[CAM-B3LYP] FrKF2 in R-3m: calculated smallest direct gap = 10.18 eV
[PBEsol+D3] BeSe in P4/nmm, uniaxial strain ε = -0.5% along [100]: calculated smallest direct gap = 4.157 eV; vs expt.: unstrained BeSe (zincblende, F-43m): smallest direct gap 5.5 eV (direct gap at zone centre)